- α-cristobalite SiO₂(101) surface with 4.9 single silanol groups per nm², gain peak (mostly the O-H stretch of OH bonded to Hf) in the infrared difference spectrum (after less before, reacting groups only, field normal to the surface, 20 cm-1 line width) of the step Hf-O-H* + HfCl4 → Hf-O-HfCl3* + HCl (earlier: HfCl4 binds at O-H and loses Cl as HCl, then H2O replaces the grafted group's Cl with OH, releasing HCl (three times)), 1.6 nm² per periodic cell: r2SCAN+rVV10 (remark: such values missed their lab check in r2SCAN+rVV10; the product may have lower forms) wave number (harmonic) 3860 cm^-1
- Cu(111) (clean surface), reaction Hf(NMe2)4 → Hf(NMe2)3* + NMe2* (Hf(NMe2)4 = tetrakis(dimethylamido)hafnium) at a full inhibitor layer of 1-octanethiol (bound by OctSH → C8H17S* + ½ H2; 6.1 per nm²), in-plane cell area 1.48 nm²: optB88-vdW//r2SCAN+rVV10 (remark: not checked against measurements; a structure isn't fully relaxed; a surface atom is drawn up, over an unknown barrier; from a constrained structure, not a true saddle; its electronic state is in doubt) TS energy relative to separated reactants 2.85 eV, ΔE‡ (from the adsorbed state) 3.57 eV
- perovskite cell of 4 SrTiO₃ units with co-substitution of 1 Sr by La and 1 Ti by Al, lowest arrangement found, (111) film at +2% biaxial strain, space group P1, pseudocubic axes a ≤ b ≤ c, single domain at 0 K and fixed strain: GGA-PBEsol (remark: the same calculation in r2SCAN+rVV10 missed its lab check; functionals disagree on how polar it is; for one orientation of the dopants; seems to include a switch that may be irreversible; the cell is polar, so this may be a frozen ferroelectric's response; omits the quantum motion that keeps real SrTiO3 non-polar) out-of-plane differential permittivity averaged over fields from −1 to +1 MV/cm 150, induced out-of-plane polarisation at a field of 1 MV/cm, in the stiffer sense 9.48 μC cm⁻², stored energy density at an out-of-plane field of 1 MV/cm in the stiffer direction 4.74 J/cm³
- LaRh (Cmcm), setting with a shortest and b longest: r2SCAN + Boltzmann transport with electron-phonon scattering (remark: this method missed its lab check on Hall coefficients for a constant mean free path) weak-field ordinary Hall coefficient at 295 K with the magnetic field along the a axis -6.10 ×10⁻¹⁰ m³/C, weak-field ordinary Hall coefficient at 295 K with the magnetic field along the b axis 8.40 ×10⁻¹⁰ m³/C, ordinary Hall coefficient R0 in the low-field limit (T = 295 K, H ∥ c, negative for electrons) -26.2 ×10⁻¹⁰ m³/C, directional mean of the ordinary Hall coefficient for ωcτ ≪ 1 at 295 K (RH < 0 for electrons) -7.98 ×10⁻¹⁰ m³/C, Hall mobility μH limited by electron-phonon scattering (T = 295 K, from orientationally averaged quantities) 28 cm²/Vs